First-principles data

At the PBEsol on HSE06 geometries level, the (Zn_Al–Si_Al) defect complex in alpha-Al2O3 [R-3c, #167] (charge -1, spin 1/2, about C1 symmetry, nucleus: Zn with 6 O at 1.92 to 2.20 Å, part of the defect, 3.48 Å from the atom with the most spin) (remark: this charge is never the stable one) shows a CQ(⁶⁷Zn) of 17.0 MHz and a local spin population from Voronoi analysis of 0.005 electrons.